Q: What does r2SCAN+rVV10 give for rhombohedral PdHfF$_6$ (#148)?
A: The shear modulus is 19 GPa and the Young's modulus is 46 GPa.

Task: estimate the r2SCAN result for KAg2PS4 (I-42m).
Answer: shear modulus 15 GPa and Young's modulus 40 GPa

Task: estimate the r2SCAN+rVV10 result for pyrite-type PtN$_2$.
Answer: shear modulus 208 GPa and Young's modulus 516 GPa

Q: What does r2SCAN give for Sc3InN2 (P63/mmc)?
A: The shear modulus is 93 GPa and the Young's modulus is 225 GPa.

Task: estimate the r2SCAN result for antiperovskite Tb$_3$AlC.
Answer: shear modulus 65 GPa and Young's modulus 154 GPa

Q: What does r2SCAN give for orthorhombic BaPbGeO$_4$ (#19)?
A: The shear modulus is 28 GPa and the Young's modulus is 71 GPa.

Task: estimate the r2SCAN result for monoclinic Ta$_2$As$_4$O$_{15}$ (#4).
Answer: shear modulus 27 GPa and Young's modulus 63 GPa

Q: What does r2SCAN give for Zr2Cd3 (I4/mmm)?
A: The shear modulus is 44 GPa and the Young's modulus is 114 GPa.

Task: estimate the r2SCAN+rVV10 result for wurtzite-derived CdGeN$_2$.
Answer: shear modulus 75 GPa and Young's modulus 195 GPa

Task: estimate the r2SCAN result for wurtzite ZnO (P63mc).
Answer: shear modulus 42 GPa and Young's modulus 115 GPa
Experiment gives ZnO (P63mc) a shear modulus of 45 GPa (hexagonal, polycrystal, 293 K) and a Young's modulus of 123.5 GPa (ceramic, pore-free).

Task: estimate the r2SCAN+rVV10 result for tetragonal Er$_4$Sb$_3$Se (#139).
Answer: shear modulus 48 GPa and Young's modulus 118 GPa

Q: What does r2SCAN give for trigonal Ba$_{24}$Hf$_5$MoO$_{36}$ (#147)?
A: The shear modulus is 39 GPa and the Young's modulus is 101 GPa.

Q: What does r2SCAN+rVV10 give for FeB-type ZrGe?
A: The shear modulus is 78 GPa and the Young's modulus is 196 GPa.

Q: What does r2SCAN+rVV10 give for orthorhombic MgGa$_2$Al (#62)?
A: The shear modulus is 27 GPa and the Young's modulus is 72 GPa.

Task: estimate the r2SCAN+rVV10 result for Ba6As3O2 (I4/mmm).
Answer: shear modulus 17 GPa and Young's modulus 44 GPa

Q: What does r2SCAN give for cubic Co$_4$Al$_3$Si (#229)?
A: The shear modulus is 131 GPa and the Young's modulus is 322 GPa.